Sr3SSe2 (P-3m1), -0.5% uniaxial strain along [1-100] by optB86b-vdW -> volume 29 A^3/atom
rhombohedral VSe2 (R3m, no. 160) by HSE06+D3(BJ) -> volume 19 A^3/atom